1. hcp lanthanum metal, (10-10) facet, t_film = 9.5 Å: DFT (LDA) work function 3.27 eV; vs measured: La (α, hexagonal, P63/mmc): work function = 3.5 eV
2. Al6P3As2Sb (space group C2): HSE03 calculated direct band gap 1.668 eV
3. Ti2TaWN4 (space group P3m1): DFT-PBEsol density of electronic states g(E) within roughly 0.4 eV on either side of the Fermi level 0.400 states/eV per atom
4. tetragonal CuFe (space group P4/mmm): DFT (LDA) cell volume per atom 10.9 Å^3/atom
5. tetragonal germanium(IV) selenide (space group I-42d), (110) facet, t_film = 15.0 Å: DFT-PBE ionization energy 6.12 eV
6. rhombohedral Be5O4S (space group R3m), As_{S} defect, 1 out of 4: PBE+D3(BJ) (remark: doubtful: it includes the strain energy of another functional's geometry) substitutional energy 2.86 eV
7. orthorhombic Sn2Mn3VTa2 (space group Amm2): PET-OMat-S (machine-learned potential) G_Hill 38.28 GPa, E_VRH 102.6 GPa, maximum phonon frequency at Γ (simulation cell) 237.6 cm⁻¹, mixing energy relative to V3Mn3Sn2 and Ta3Mn3Sn2 in the P-6m2 structure 13.16 meV/atom, Poisson's ratio from the Hill-averaged bulk and shear moduli 0.340, vL (polycrystal) 3.929 km/s
8. ZnO (space group F-43m), (110) surface, 6.4 Å film: PBEsol+D3 ionization energy 5.89 eV; vs measured: ZnO (P63mc): ionisation energy = 7.3 eV (n-type, depends on adsorbed gases)